Computed values

formula  symmetry  method  remark  magnetic moment [μB per atom]
LaNb4O6  No. 123  r²SCAN  -  0.00
CsYZnTe3  No. 63  HSE06  -  0.00
V2O5  P212121  r²SCAN  -  0.00
fluorite-type holmium dihydride  -  r²SCAN  4f moments left out  0.00
NaCl-type thorium monoantimonide  -  r2SCAN+rVV10  -  0.00
CaInAl  No. 62  r²SCAN  -  0.00
KCu4As  No. 63  r2SCAN+rVV10  -  0.00
SbOCl (antimonyl chloride)  No. 14  r²SCAN  -  0.00
B2 cobalt aluminide  No. 221  r²SCAN  -  0.00
Na2TiTaS4  No. 10  r²SCAN  -  0.00
LiNb3O8 (lithium triniobate)  No. 157  HSE06  -  0.00
Li3MgZn2N3  No. 44  HSE06  -  0.00
CsNaPdP2  C2/m  r2SCAN+rVV10  -  0.00
HfCuGe  I4/mmm  r²SCAN  -  0.00
BaThO3 (barium thorate)  No. 74  r2SCAN+rVV10  -  0.00
HfZrO4  P-4m2  r²SCAN  -  0.00
CaCuF4  No. 140  r2SCAN+rVV10  -  0.00
AgSbSe2 (silver antimony selenide)  No. 227  r²SCAN  -  0.00
Ga2TiF6  No. 160  PBEsol  -  0.00
ScCoB2  No. 62  r²SCAN  -  0.00
NbNiSn  No. 186  r²SCAN  -  0.00
TiReO5(CN)  No. 8  r2SCAN+rVV10  -  0.06
CsCeIO6  No. 149  r2SCAN+rVV10  -  0.00
CaPt2  No. 194  r²SCAN  -  0.00